Relaxed structures from a DFT study of these cases:
- (cyclopentadienyl)tris(dimethylamido)hafnium adsorbed on a full inhibitor layer of 1-octanethiol (bound by OctSH → C8H17S* + ½ H2; 5.7 per nm²) on bare Ru(0001)
- the reaction HfCp(NMe2)3 → C11H22HfN3* + H* (by C-H scission; HfCp(NMe2)3 = (cyclopentadienyl)tris(dimethylamido)hafnium) at a full inhibitor layer of 1-octanethiol (bound by OctSH → C8H17S* + ½ H2; 5.7 per nm²) on bare Ru(0001)
- the reaction HfCp(NMe2)3 → Hf(C5H5)(NMe2)2* + NMe2* (HfCp(NMe2)3 = (cyclopentadienyl)tris(dimethylamido)hafnium) at a full inhibitor layer of 1-octanethiol (bound by OctSH → C8H17S* + ½ H2; 5.7 per nm²) on bare Ru(0001)
- the reaction [C8H17S]* + HfCp(NMe2)3 → NMe2* + [C8H17S]Hf(C5H5)(NMe2)2 (HfCp(NMe2)3 = (cyclopentadienyl)tris(dimethylamido)hafnium) at a full inhibitor layer of 1-octanethiol (bound by OctSH → C8H17S* + ½ H2; 5.7 per nm²) on bare Ru(0001)
- (cyclopentadienyl)tris(dimethylamido)hafnium adsorbed on a full inhibitor layer of 1-octanethiol (bound by OctSH → C8H17S* + ½ H2; 5.7 per nm²), less one molecule per cell, on bare Ru(0001)
- the reaction HfCp(NMe2)3 → C11H22HfN3* + H* (by C-H scission; HfCp(NMe2)3 = (cyclopentadienyl)tris(dimethylamido)hafnium) at a full inhibitor layer of 1-octanethiol (bound by OctSH → C8H17S* + ½ H2; 5.7 per nm²), less one molecule per cell, on bare Ru(0001)
- the reaction [C8H17S]* + HfCp(NMe2)3 → NMe2* + [C8H17S]Hf(C5H5)(NMe2)2 (HfCp(NMe2)3 = (cyclopentadienyl)tris(dimethylamido)hafnium) at a full inhibitor layer of 1-octanethiol (bound by OctSH → C8H17S* + ½ H2; 5.7 per nm²), less one molecule per cell, on bare Ru(0001)
- the reaction HfCp(NMe2)3 → Hf(C5H5)(NMe2)2* + NMe2* (HfCp(NMe2)3 = (cyclopentadienyl)tris(dimethylamido)hafnium) at a full inhibitor layer of 1-octanethiol (bound by OctSH → C8H17S* + ½ H2; 5.7 per nm²), less one molecule per cell, on bare Ru(0001)

They can include metastable forms and reference structures, such as a clean host or a free molecule. Learned potentials proposed many of the starting structures, and made any amorphous part.

A slab (C83H176HfN3Ru100S9), relaxed in r2SCAN+rVV10 with the first 50 atoms held:
372
Lattice="13.485 0 0 -6.7425 11.6784 0 0 0 40" pbc="T T F"
Ru 0 1.557 6
Ru 2.697 1.557 6
Ru 5.394 1.557 6
Ru 8.091 1.557 6
Ru 10.788 1.557 6
Ru -1.349 3.893 6
Ru 1.348 3.893 6
Ru 4.045 3.893 6
Ru 6.742 3.893 6
Ru 9.439 3.893 6
Ru -2.697 6.229 6
Ru 0 6.229 6
Ru 2.697 6.229 6
Ru 5.394 6.229 6
Ru 8.091 6.229 6
Ru -4.046 8.564 6
Ru -1.349 8.564 6
Ru 1.348 8.564 6
Ru 4.045 8.564 6
Ru 6.742 8.564 6
Ru -5.394 10.9 6
Ru -2.697 10.9 6
Ru 0 10.9 6
Ru 2.697 10.9 6
Ru 5.394 10.9 6
Ru 1.348 0.779 8.126
Ru 4.045 0.779 8.126
Ru 6.742 0.779 8.126
Ru 9.439 0.779 8.126
Ru 12.136 0.779 8.126
Ru 0 3.114 8.126
Ru 2.697 3.114 8.126
Ru 5.394 3.114 8.126
Ru 8.091 3.114 8.126
Ru 10.788 3.114 8.126
Ru -1.349 5.45 8.126
Ru 1.348 5.45 8.126
Ru 4.045 5.45 8.126
Ru 6.742 5.45 8.126
Ru 9.439 5.45 8.126
Ru -2.697 7.786 8.126
Ru 0 7.786 8.126
Ru 2.697 7.786 8.126
Ru 5.394 7.786 8.126
Ru 8.091 7.786 8.126
Ru -4.046 10.121 8.126
Ru -1.349 10.121 8.126
Ru 1.348 10.121 8.126
Ru 4.045 10.121 8.126
Ru 6.742 10.121 8.126
Ru 0.004 1.539 10.249
Ru 2.698 1.56 10.237
Ru 5.395 1.551 10.242
Ru 8.09 1.56 10.233
Ru -1.352 3.898 10.241
Ru 4.049 3.903 10.23
Ru 9.44 3.892 10.23
Ru -2.687 6.229 10.241
Ru 0.006 6.234 10.224
Ru 2.688 6.236 10.237
Ru 8.1 6.228 10.241
Ru 4.041 8.57 10.241
Ru -5.396 10.891 10.244
Ru -0.011 10.9 10.233
Ru 5.39 10.898 10.227
Ru 10.789 1.555 10.256
Ru 1.355 3.904 10.253
Ru 6.759 3.893 10.253
Ru 5.393 6.239 10.256
Ru 1.336 8.544 10.281
Ru -4.045 8.572 10.259
Ru -1.332 8.56 10.283
Ru 6.742 8.563 10.259
Ru -2.709 10.896 10.255
Ru 2.702 10.9 10.265
Ru 1.394 0.799 12.322
Ru 4.085 0.765 12.313
Ru 6.751 0.799 12.294
Ru 9.449 0.761 12.324
Ru 12.127 0.806 12.306
Ru 0.003 3.084 12.296
Ru 2.702 3.148 12.295
Ru 5.383 3.128 12.292
Ru 8.114 3.127 12.317
Ru 10.8 3.118 12.311
Ru -1.345 5.444 12.295
Ru 1.405 5.441 12.322
Ru 4.079 5.418 12.295
Ru 6.729 5.476 12.317
Ru 9.452 5.462 12.285
Ru 8.097 7.736 12.322
Ru -2.713 7.757 12.328
Ru 2.746 7.791 12.322
Ru 5.409 7.797 12.325
Ru -1.337 10.138 12.302
Ru 1.346 10.135 12.297
Ru 4.058 10.148 12.327
Ru 6.77 10.14 12.307
Ru -4.065 10.102 12.351
Ru -0.018 7.822 12.598
S 2.742 1.68 14.036
S 0 5.988 14.032
S 8.02 1.581 14.054
S 12.095 2.342 14.128
S 5.444 4.656 14.119
S 3.953 8.667 14.095
S 9.413 6.904 14.164
S -0.189 9.534 14.177
S -5.514 10.428 14.266
H 10.051 4.886 15.341
H 8.297 5.129 15.346
H 4.089 6.2 15.383
H 7.521 8.281 15.365
H 12.693 0.48 15.52
H 10.942 0.778 15.529
C 9.26 5.617 15.527
H -1.97 8.618 15.517
H 2.349 9.711 15.518
C 11.923 1.251 15.624
C 4.47 5.201 15.604
H -1.905 10.379 15.598
H 6.546 0.595 15.653
C 7.172 1.49 15.695
H 6.518 2.368 15.705
H 3.623 4.51 15.655
H -1.182 4.881 15.736
C 3.032 8.877 15.695
C 7.436 9.331 15.653
C -1.301 9.47 15.669
H 1.347 1.048 15.846
C 2.119 1.818 15.763
H 1.647 2.804 15.804
C -0.583 5.796 15.77
H 2.435 7.966 15.794
H 6.375 9.566 15.769
H -1.256 6.643 15.928
H 3.637 0.652 16.737
H 3.982 2.376 16.704
H 1.078 4.803 16.712
H 8.741 0.553 16.822
C 3.177 1.643 16.835
H 8.816 2.312 16.812
H 6.098 5.952 16.78
H 1.169 6.554 16.787
H 4.47 10.038 16.792
C 8.125 1.462 16.87
C 12.072 2.053 16.901
H -0.471 2.615 16.87
H 5.863 4.217 16.91
C 5.328 5.173 16.853
C 0.476 5.708 16.851
C 9.348 6.249 16.9
C 3.918 9.097 16.901
H -4.273 9.216 16.864
C -5.267 9.676 16.909
H -5.095 10.76 16.94
H 11.268 2.797 16.957
H -3.202 6.816 16.986
H 8.539 6.976 17.014
H 4.669 8.3 16.965
H 0.116 8.503 16.964
C -0.501 9.409 16.951
H 0.203 10.251 16.976
H 10.064 4.487 17.926
H 8.32 4.696 17.998
C 9.274 5.24 18.044
H 12.836 0.415 18.074
C 4.508 5.361 18.124
H 3.95 6.305 18.075
H 2.387 9.968 18.145
H 11.098 0.641 18.21
H 6.597 0.71 18.193
C 12.052 1.181 18.152
C 7.359 1.503 18.188
C 2.536 1.794 18.212
H 6.803 2.448 18.248
H 3.751 4.567 18.185
H -0.934 4.865 18.242
C -0.213 5.693 18.214
H 2.469 8.223 18.229
H 7.241 8.204 18.164
H -2.067 8.598 18.196
C 3.091 9.127 18.184
C 7.497 9.272 18.19
C -1.376 9.451 18.198
H 6.538 9.801 18.239
H -2.009 10.348 18.174
H 1.715 1.069 18.303
H 2.063 2.784 18.277
H -0.81 6.61 18.313
H 3.97 0.636 19.333
H 4.291 2.361 19.332
H 6.086 6.168 19.35
H 8.764 0.396 19.387
C 8.241 1.362 19.42
C 3.484 1.619 19.391
C 12.256 1.994 19.424
H 9.025 2.131 19.4
H -0.259 2.507 19.374
H 5.965 4.419 19.395
H 1.282 4.644 19.366
C 5.365 5.339 19.384
C 0.716 5.584 19.415
C 9.415 5.92 19.401
H -3.103 6.44 19.442
H 1.464 6.387 19.383
H -4.23 9.022 19.403
C -5.18 9.569 19.444
H 4.516 10.144 19.442
H 11.497 2.788 19.463
H 8.649 6.701 19.489
H 4.655 8.397 19.472
H 0.117 8.565 19.468
C 3.926 9.219 19.453
C -0.548 9.439 19.476
H 0.116 10.314 19.482
H -4.91 10.634 19.46
H 10.06 4.192 20.516
H 8.328 4.473 20.565
C 9.3 4.982 20.594
H 12.943 0.383 20.679
H 6.646 0.726 20.718
H 11.21 0.665 20.75
C 12.181 1.175 20.704
C 7.453 1.472 20.717
C 2.758 1.753 20.725
H 3.84 4.584 20.697
H -0.813 4.856 20.741
C 4.55 5.422 20.666
C -0.055 5.652 20.727
H 3.938 6.333 20.653
H 7.255 8.162 20.687
H 2.472 8.256 20.709
C 3.076 9.174 20.714
C 7.573 9.213 20.731
C -1.379 9.426 20.75
H 2.352 10 20.694
H 1.967 0.993 20.784
H 6.951 2.449 20.752
H 2.241 2.722 20.753
H -0.614 6.597 20.764
H -2.022 8.535 20.755
H 6.648 9.798 20.804
H -2.062 10.286 20.756
H 8.796 0.319 21.945
H 4.184 0.67 21.927
C 3.664 1.637 21.942
H 4.452 2.401 21.884
H -0.125 2.482 21.948
H 11.647 2.854 21.927
H 6.026 4.503 21.938
H 1.366 4.59 21.95
C 5.402 5.407 21.927
C 9.456 5.697 21.931
H 6.103 6.254 21.903
H -4.137 8.848 21.88
C 8.304 1.302 21.967
C -1.122 2.021 21.957
H 9.114 2.043 21.96
C 0.815 5.54 21.971
H -3.047 6.19 21.967
H 1.58 6.327 21.956
H 8.709 6.499 22.001
H 4.615 8.425 22.023
H 0.178 8.595 21.979
C 3.879 9.24 22.005
C -5.066 9.424 21.977
C -0.522 9.44 22.008
H 4.46 10.171 22.029
H 0.103 10.343 22.01
H -4.758 10.477 22.043
H 10.056 3.967 23.047
H 8.335 4.282 23.091
C 9.315 4.771 23.131
H 11.181 0.778 23.247
H 2.361 2.737 23.248
H 3.893 4.612 23.233
C 4.578 5.468 23.206
H 3.939 6.359 23.177
H 7.354 7.987 23.162
H 2.428 8.223 23.219
C 2.998 9.16 23.244
H 2.251 9.96 23.205
H 12.901 0.438 23.316
H 6.703 0.687 23.263
H 2.155 1.001 23.342
C 12.169 1.255 23.26
C 7.503 1.437 23.256
C 2.915 1.79 23.261
H 6.994 2.409 23.259
H -0.757 4.851 23.26
C 0.013 5.631 23.262
H -0.525 6.587 23.281
H -1.938 8.466 23.29
C 7.719 9.017 23.266
C -1.328 9.378 23.298
H -2.041 10.211 23.325
H 6.824 9.636 23.408
H -3.957 8.496 24.319
H 4.61 2.525 24.392
H 11.583 2.976 24.44
H 8.855 0.327 24.542
H 4.352 0.789 24.545
C 8.357 1.301 24.508
C 3.84 1.753 24.47
C -1.192 2.146 24.489
H 9.138 2.066 24.535
H 1.4 4.544 24.527
H 6.072 4.606 24.526
C 0.872 5.502 24.512
C 5.432 5.492 24.464
C 9.482 5.48 24.467
H -3.029 5.974 24.53
H 6.09 6.366 24.472
H 0.253 8.566 24.542
C -4.846 9.109 24.473
C 3.783 9.256 24.542
C -0.455 9.4 24.546
H -0.189 2.576 24.559
H 8.714 6.246 24.604
H 1.628 6.291 24.556
H 4.54 8.467 24.598
H -4.508 10.137 24.637
H 4.298 10.218 24.612
H 0.128 10.323 24.602
H 9.407 4.784 25.306
H 7.76 1.4 25.417
H 12.106 1.594 25.41
H 3.299 1.92 25.404
H 4.822 5.528 25.368
H 0.271 5.562 25.422
H 8.161 8.769 25.394
H 3.136 9.161 25.418
H -1.05 9.328 25.458
H 6.395 10.337 25.554
H 1.691 0.34 25.953
C 6.505 11.003 26.395
H -2.943 8.436 26.529
H -2.6 10.9 26.501
C 0.838 0.217 26.603
H 5.883 8.377 26.56
H 6.599 6.808 26.944
C 6.095 7.687 27.375
C 5.601 11.145 27.475
C -3.244 8.526 27.584
H 4.683 10.59 27.609
C -2.866 10.876 27.57
H 3.481 0.181 27.836
C 0.603 0.91 27.811
H 5.132 7.335 27.779
H -3.964 7.733 27.791
N -3.816 9.827 27.868
H -1.929 10.737 28.131
H -2.345 8.346 28.193
H 1.244 1.657 28.255
C 12.863 0.445 28.352
N 6.909 8.305 28.399
Hf -5.734 10.166 28.465
H 7.676 6.457 29.095
H 12.414 0.778 29.275
C 7.152 7.351 29.47
H 6.209 7.004 29.919
H 7.761 7.797 30.257
N -5.457 10.443 30.466
H -3.366 10.511 30.528
H 5.949 10.378 30.794
C -4.221 10.619 31.196
C 6.88 10.554 31.342
H -4.164 11.611 31.672
H 6.81 11.546 31.817
H -4.122 9.875 32.001
H 6.924 9.809 32.151

A slab (C83H176HfN3Ru100S9), relaxed in r2SCAN+rVV10 with the first 50 atoms held:
372
Lattice="13.485 0 0 -6.7425 11.6784 0 0 0 40" pbc="T T F"
Ru 0 1.557 6
Ru 2.697 1.557 6
Ru 5.394 1.557 6
Ru 8.091 1.557 6
Ru 10.788 1.557 6
Ru -1.349 3.893 6
Ru 1.348 3.893 6
Ru 4.045 3.893 6
Ru 6.742 3.893 6
Ru 9.439 3.893 6
Ru -2.697 6.229 6
Ru 0 6.229 6
Ru 2.697 6.229 6
Ru 5.394 6.229 6
Ru 8.091 6.229 6
Ru -4.046 8.564 6
Ru -1.349 8.564 6
Ru 1.348 8.564 6
Ru 4.045 8.564 6
Ru 6.742 8.564 6
Ru -5.394 10.9 6
Ru -2.697 10.9 6
Ru 0 10.9 6
Ru 2.697 10.9 6
Ru 5.394 10.9 6
Ru 1.348 0.779 8.126
Ru 4.045 0.779 8.126
Ru 6.742 0.779 8.126
Ru 9.439 0.779 8.126
Ru 12.136 0.779 8.126
Ru 0 3.114 8.126
Ru 2.697 3.114 8.126
Ru 5.394 3.114 8.126
Ru 8.091 3.114 8.126
Ru 10.788 3.114 8.126
Ru -1.349 5.45 8.126
Ru 1.348 5.45 8.126
Ru 4.045 5.45 8.126
Ru 6.742 5.45 8.126
Ru 9.439 5.45 8.126
Ru -2.697 7.786 8.126
Ru 0 7.786 8.126
Ru 2.697 7.786 8.126
Ru 5.394 7.786 8.126
Ru 8.091 7.786 8.126
Ru -4.046 10.121 8.126
Ru -1.349 10.121 8.126
Ru 1.348 10.121 8.126
Ru 4.045 10.121 8.126
Ru 6.742 10.121 8.126
Ru 0.003 1.538 10.248
Ru 2.699 1.558 10.236
Ru 5.396 1.552 10.242
Ru 8.09 1.559 10.232
Ru -1.351 3.9 10.24
Ru 4.049 3.903 10.23
Ru 9.44 3.892 10.229
Ru -2.687 6.227 10.242
Ru 0.006 6.234 10.224
Ru 2.688 6.237 10.237
Ru 8.099 6.227 10.24
Ru 4.041 8.569 10.241
Ru -5.395 10.891 10.246
Ru -0.011 10.901 10.235
Ru 5.391 10.899 10.228
Ru 10.789 1.554 10.254
Ru 1.357 3.905 10.252
Ru 6.76 3.893 10.254
Ru 5.393 6.239 10.257
Ru 1.337 8.544 10.281
Ru -4.044 8.573 10.26
Ru -1.33 8.56 10.283
Ru 6.741 8.564 10.259
Ru -2.709 10.894 10.257
Ru 2.702 10.899 10.265
Ru 1.392 0.796 12.319
Ru 4.086 0.765 12.314
Ru 6.75 0.798 12.296
Ru 9.45 0.761 12.324
Ru 12.126 0.808 12.306
Ru 0.004 3.082 12.293
Ru 2.702 3.147 12.295
Ru 5.385 3.128 12.293
Ru 8.116 3.128 12.317
Ru 10.8 3.117 12.307
Ru -1.346 5.444 12.296
Ru 1.403 5.442 12.322
Ru 4.077 5.418 12.298
Ru 6.73 5.473 12.319
Ru 9.449 5.463 12.282
Ru 8.096 7.736 12.319
Ru -2.713 7.754 12.327
Ru 2.747 7.791 12.323
Ru 5.409 7.796 12.326
Ru -1.336 10.137 12.304
Ru 1.347 10.134 12.296
Ru 4.06 10.148 12.328
Ru 6.771 10.141 12.31
Ru -4.066 10.101 12.353
Ru -0.017 7.822 12.599
S 8.03 1.575 14.047
S 2.743 1.668 14.027
S 0 5.987 14.034
S 12.11 2.367 14.126
S 5.434 4.667 14.116
S 3.955 8.665 14.097
S 9.421 6.916 14.158
S -0.195 9.531 14.184
S -5.515 10.415 14.276
H 10.101 4.885 15.294
H 8.344 5.096 15.312
H 4.128 6.202 15.434
H 7.509 8.261 15.36
H 12.768 0.488 15.472
H 11.014 0.762 15.527
C 9.298 5.598 15.493
H -1.971 8.582 15.509
H 2.32 9.661 15.514
C 11.991 1.247 15.604
C 4.512 5.201 15.638
H -1.927 10.342 15.604
H 6.617 0.578 15.69
C 7.245 1.473 15.715
H 3.665 4.512 15.708
C 3.024 8.845 15.693
C 7.436 9.309 15.657
C -1.312 9.44 15.671
C 2.185 1.788 15.775
H 6.592 2.351 15.757
H 1.707 2.769 15.84
H -1.162 4.876 15.751
C -0.558 5.787 15.781
H 2.451 7.918 15.785
H 6.378 9.553 15.783
H 1.425 1.009 15.884
H -1.222 6.637 15.957
H 4.082 2.355 16.641
H 3.744 0.63 16.692
H 1.119 4.782 16.682
H 8.849 0.523 16.778
C 3.285 1.62 16.805
H 8.937 2.281 16.768
H -0.389 2.612 16.834
C 0.518 5.685 16.844
H 6.172 5.938 16.779
H 1.209 6.532 16.78
H 4.429 10.036 16.803
C 8.243 1.435 16.853
C 12.163 2.037 16.885
H 5.93 4.203 16.909
C 5.399 5.163 16.867
C 9.384 6.219 16.87
H -3.179 6.808 16.95
C 3.895 9.084 16.907
H -4.267 9.168 16.858
C -5.259 9.632 16.915
H 11.351 2.77 16.972
H 8.56 6.928 16.997
H 4.662 8.303 16.977
H 0.112 8.485 16.97
C -0.522 9.379 16.96
H 0.166 10.234 17.001
H -5.081 10.715 16.961
H 10.151 4.467 17.875
H 12.974 0.391 18.014
H 8.404 4.644 17.98
C 9.348 5.204 18.009
C 12.189 1.152 18.124
H 4.05 6.295 18.119
H 2.331 9.918 18.137
H 11.24 0.604 18.205
H 6.766 0.691 18.235
C 7.53 1.48 18.2
C 2.697 1.772 18.205
H 3.853 4.557 18.234
C 4.609 5.351 18.157
C -0.146 5.651 18.219
H 7.266 8.14 18.158
H 2.453 8.175 18.219
H -2.077 8.519 18.184
C 3.055 9.094 18.181
C 7.506 9.212 18.191
C -1.413 9.393 18.197
H 6.538 9.726 18.235
H -2.076 10.268 18.162
H 1.885 1.043 18.331
H 6.981 2.427 18.282
H 2.221 2.76 18.283
H -0.862 4.82 18.252
H -0.744 6.565 18.339
H 8.978 0.369 19.346
H 4.184 0.632 19.276
C 3.689 1.61 19.349
H 4.486 2.361 19.261
H -0.099 2.481 19.319
H 1.368 4.593 19.339
H 6.213 6.157 19.348
C 8.458 1.336 19.398
C -1.058 1.951 19.397
H 9.241 2.105 19.351
H 6.091 4.409 19.4
C 5.491 5.33 19.399
C 0.805 5.533 19.402
C 9.505 5.894 19.358
H 1.554 6.335 19.361
H -3.029 6.445 19.366
H -4.231 8.987 19.431
H 11.657 2.731 19.479
H 8.718 6.651 19.464
H 4.623 8.398 19.48
H 0.086 8.559 19.497
C 3.875 9.202 19.458
C -0.61 9.408 19.491
C -5.19 9.518 19.456
H 4.444 10.141 19.452
H 0.021 10.307 19.512
H -4.94 10.588 19.474
H 10.239 4.197 20.466
H 13.183 0.322 20.585
H 8.502 4.434 20.583
C 9.462 4.967 20.563
H 11.453 0.587 20.74
C 12.417 1.107 20.662
C 7.716 1.444 20.722
C 3.007 1.739 20.705
H 2.482 2.703 20.749
H 3.994 4.581 20.748
C 4.706 5.415 20.7
C 0.057 5.597 20.729
H 4.097 6.329 20.701
H 7.308 8.081 20.718
H 2.442 8.199 20.71
H -2.079 8.451 20.739
C 3.021 9.133 20.716
C 7.54 9.156 20.727
C -1.469 9.365 20.747
H 6.57 9.666 20.729
H 2.276 9.94 20.698
H -2.185 10.198 20.732
H 6.915 0.692 20.752
H 2.225 0.972 20.788
H 7.207 2.417 20.77
H -0.695 4.797 20.756
H -0.506 6.539 20.773
H 4.719 2.409 21.827
H 9.106 0.308 21.915
H 4.484 0.673 21.86
C 8.606 1.286 21.947
C 3.947 1.631 21.897
C -0.835 1.922 21.927
H 9.407 2.037 21.915
H 0.147 2.41 21.874
H 1.5 4.544 21.937
H 6.215 4.493 21.93
C 5.589 5.397 21.941
C 9.656 5.717 21.873
H -2.858 6.232 21.855
H 6.287 6.245 21.905
H 1.707 6.282 21.934
H -1.574 2.733 21.971
C 0.946 5.492 21.96
H 8.897 6.507 21.953
H 4.581 8.417 22.016
H 0.076 8.594 22.032
H -4.23 8.982 22.022
C 3.828 9.217 22.003
C -0.651 9.417 22.03
C -5.197 9.5 22.006
H 4.394 10.158 22.017
H -0.053 10.339 22.041
H -4.962 10.574 22.009
H 10.334 4.037 23.031
H 8.609 4.328 23.13
C 9.582 4.832 23.108
H 13.29 0.279 23.154
H 11.572 0.619 23.246
C 12.559 1.095 23.201
C 3.225 1.756 23.233
H 2.666 2.7 23.246
C 4.801 5.445 23.243
H 4.157 6.333 23.24
H 2.4 8.19 23.237
H 6.516 9.63 23.211
H 2.219 9.927 23.238
H 7.043 0.664 23.283
H 2.471 0.962 23.31
C 7.837 1.42 23.255
H 7.32 2.387 23.267
H 4.122 4.585 23.283
H -0.598 4.79 23.275
C 0.157 5.585 23.26
H -0.4 6.53 23.27
H 7.312 8.076 23.285
H -2.085 8.424 23.287
C 2.969 9.128 23.257
C 7.502 9.157 23.265
C -1.494 9.349 23.297
H -2.224 10.168 23.292
C 4.167 1.699 24.427
H 4.92 2.488 24.365
C 9.788 5.615 24.395
H -2.701 6.068 24.422
H 9.219 0.32 24.515
H 4.699 0.743 24.46
C 8.72 1.293 24.488
C -0.697 1.918 24.461
H 9.498 2.061 24.49
H 0.307 2.352 24.471
H -1.412 2.744 24.526
H 1.586 4.549 24.522
H 6.344 4.582 24.504
C 1.03 5.49 24.503
C 5.692 5.46 24.477
H 1.764 6.3 24.534
H 6.338 6.343 24.483
H 9.058 6.426 24.471
C 3.78 9.213 24.543
C -5.279 9.584 24.544
H -5.063 10.657 24.523
H 4.505 8.396 24.609
H 0.063 8.585 24.602
C -0.657 9.408 24.568
H 4.344 10.15 24.586
H -0.088 10.341 24.623
H -4.325 9.063 24.665
H 9.682 4.989 25.283
H 12.671 1.312 25.361
H 8.144 1.397 25.409
H 3.636 1.813 25.373
H 0.436 5.544 25.418
H 5.109 5.469 25.4
H 3.141 9.168 25.428
H 7.604 9.382 25.434
H -1.277 9.342 25.464
H -3.175 7.768 26.293
H 1.383 0.472 26.413
H 7.932 7.047 26.406
H -3.116 10.704 26.44
H 4.912 10.588 26.936
H 12.854 0.166 27.268
C 2.009 0.298 27.276
C -3.543 11.219 27.288
C -3.223 7.874 27.388
C 7.981 7.21 27.493
H -2.48 8.613 27.688
C 5.486 11.085 27.733
H -2.918 6.906 27.813
H 6.976 7.473 27.829
N -4.546 8.246 27.836
H 8.25 6.247 27.953
H 4.822 8.6 28.407
H 4.756 11.598 28.378
N 6.281 10.139 28.486
C 1.784 0.786 28.587
C -3.033 11.228 28.606
Hf -5.181 9.943 28.777
H 0.946 1.389 28.905
H -2.138 10.728 28.95
C 5.398 9.185 29.14
C 2.835 0.323 29.41
H 5.963 8.489 29.763
H 4.669 9.698 29.786
H 2.948 0.514 30.467
H -4.03 7.535 30.484
N -5.153 9.285 30.709
C -4.458 8.152 31.276
H -6.303 10.944 31.298
C -5.756 10.104 31.738
H 8.347 7.523 31.87
H -3.643 8.462 31.949
H 7.01 9.527 32.34
H -5.01 10.517 32.435
